Simulation summary

Calculations on BaMgSn₂O₆ [R3] with HSE06 yield a theoretical lowest direct band-gap energy E_dir of 3.817 eV.
Calculations on BaAu₂O₂ [I4₁/amd] with rSCAN yield a conduction-band effective mass of 0.34 m₀.
Calculations on Hf₂Zr₂Se₇Te [Pm] with rev-vdW-DF2 yield a cell volume per atom of 25.7 Å³ per atom.
Calculations on CaAl₂ZrO₆ [R32] with PBEsol yield an E_form of -3.15 eV/atom.